[r²SCAN on r²SCAN+rVV10 geometries] vacuum-separated HfO2 (001) slab containing 6 cation planes and constructed from the non-centrosymmetric orthorhombic structure (space group Pca2_1), polar axis along c, 2 H2O adsorbed on each surface and 1 H⁺ transferred from the positive to the negative surface per 26 Å² cell (remark: not checked against measurements): surface energy σ (mean of both faces, relative to the crystal and free H2O at 0 K) = -0.23 J m-2, excess energy over the bulk monoclinic (P21/c) polymorph and free H2O molecules at 0 K = 0.2 meV per cation, parent bulk phase energy with the monoclinic (P21/c) bulk set to zero = 61.7 meV per cation
[PBEsol on r²SCAN+rVV10 geometries] free-standing ZrO2 slab (parent phase: tetragonal P42/nmc, orientation: (101), cation layers: 5), indexing cell: 3.6 × 3.6 × 5.2 Å, surface substitution: O → 2 F, count on each face: 1 per 45 Å² cell (remark: not checked against measurements): surface energy σ (mean of both faces, relative to the crystal and free HF and H2O at 0 K) = 0.36 J m-2, energy measured from bulk monoclinic (P21/c) and reservoirs of free HF and H2O at 0 K = 182.2 meV per cation, parent bulk phase energy with the monoclinic (P21/c) bulk set to zero = 78.7 meV per cation, E(products) − E(reactants) per O replaced by 2 F when the clean slab reacts with HF and liberates H2O = -2.345 eV, absolute vacuum-level difference between the two surfaces = 0.00 eV
[r²SCAN on r²SCAN+rVV10 geometries] free-standing (011) slab of monoclinic (P21/c) Hf0.5Zr0.5O2 with 8 cation layers, alternating Hf and Zr planes, 1 O replaced by NH per 38 Å² cell on each surface (remark: not checked against measurements): surface energy σ (mean of both faces, relative to the crystal and free NH3 and H2O at 0 K) = 2.11 J m-2, energy measured from bulk monoclinic (P21/c) and reservoirs of free NH3 and H2O at 0 K = 619.2 meV per cation, total-energy change per substitution of NH for O on the bare film, with uptake of NH3 and release of H2O (negative when energetically favoured) = 1.044 eV